Calculated properties

* monoclinic ordered SbSeBr0.5Cl0.5 in Cm: PBEsol+D3(BJ) average electron effective mass 0.36 m₀
* orthorhombic Al5P3Se3 in Pmm2: r2SCAN volume per atom 22.5 Å³/atom
* Ru4Al3Si in Pmmm: SCAN+rVV10 ΔE_f -0.87 eV/atom
* monoclinic ordered Ga0.4Al0.6As in Cm: r2SCAN hole effective mass (harmonic mean over directions) 0.212 m₀
* orthorhombic CHf2N2Ti in Imm2: r2SCAN density of states within about 0.2 eV of the Fermi energy 0.307 states/eV per atom, direction-averaged Drude plasma frequency 6.209 eV, ρ_0λ averaged over transport directions 9.759 10⁻¹⁶ Ω m²
* tetragonal La2NiO2 in I4/mmm, constrained to the La2NiN2 lattice: PBEsol+SOC density of states within about 0.2 eV of the Fermi energy 0.534 states/eV per atom
* orthorhombic CoTa2V in Immm: PBEsol net magnetization 0.08 Bohr magnetons per atom
* rhombohedral Bi2Ru3Ti2 in R3m: optB88-vdW hole effective mass (harmonic mean over directions) 0.573 m₀